First-principles data

Calculations on orthorhombic Be2 Cu6 Si3 [No. 72] with r²SCAN yield an rms Fermi velocity of 5.91 10⁵ m/s, an intraband plasma frequency for a-axis polarisation of 4.30 eV, a plasma frequency along the b axis of 3.78 eV and an ωp (E ∥ c) of 4.98 eV. Calculations on tetragonal germanium monophosphide with r²SCAN yield an rms Fermi velocity of 15.11 10⁵ m/s, an intraband plasma frequency for a-axis polarisation of 9.81 eV, a plasma frequency along the b axis of 9.81 eV and an ωp (E ∥ c) of 3.11 eV. With r²SCAN, we obtain for Ti3SnN [Cmcm] an rms Fermi velocity of 2.74 10⁵ m/s, an intraband plasma frequency for a-axis polarisation of 4.13 eV, a plasma frequency along the b axis of 1.66 eV and an ωp (E ∥ c) of 2.29 eV. Calculations on trigonal C2 Cu1 Zn3 [No. 156] with r²SCAN yield an rms Fermi velocity of 10.26 10⁵ m/s, an intraband plasma frequency for a-axis polarisation of 7.51 eV, a plasma frequency along the b axis of 7.51 eV and an ωp (E ∥ c) of 0.72 eV. With r²SCAN, we obtain for Zr2AlN MAX phase an rms Fermi velocity of 5.33 10⁵ m/s, an intraband plasma frequency for a-axis polarisation of 4.27 eV, a plasma frequency along the b axis of 4.27 eV and an ωp (E ∥ c) of 3.77 eV. With r²SCAN, we obtain for orthorhombic Al1 B4 Mg1 [No. 65] an rms Fermi velocity of 11.23 10⁵ m/s. With r²SCAN, we obtain for vanadium aluminium carbide MAX phase an rms Fermi velocity of 3.46 10⁵ m/s. Calculations on orthorhombic Au5 Si3 [No. 30] with r²SCAN yield an rms Fermi velocity of 6.25 10⁵ m/s, an intraband plasma frequency for a-axis polarisation of 3.97 eV, a plasma frequency along the b axis of 4.20 eV and an ωp (E ∥ c) of 3.43 eV.